Simulation summary

formula & system & theory & remark & log10 of the rate constant of crossing the barrier in s⁻¹ (from the adsorbed state, 300 °C) & log10 of the rate constant of crossing the barrier in s⁻¹ (from the adsorbed state, 400 °C) \\
\hline
α-cristobalite SiO2(101) surface with 4.9 single silanol groups/nm² & reaction Ga-O-H* + ZnEt2 → Ga-O-ZnEt* + C2H6 (next cycle's ligand exchange; following O-H* + GaMe3 → O-GaMe2* + CH4 and then O-GaMe2* + H2O → O-GaMe(OH)* + CH4 and then O-GaMe(OH)* + H2O → O-Ga(OH)2* + CH4; the grafted Ga is bonded to one O and one OH of the surface), 1.63 nm² cell & transition-state theory on HSE06-D3(BJ)//r2SCAN+rVV10 & r2SCAN+rVV10 missed its lab check on barriers; the starting surface has a lower form & 5.4 & 6.5 \\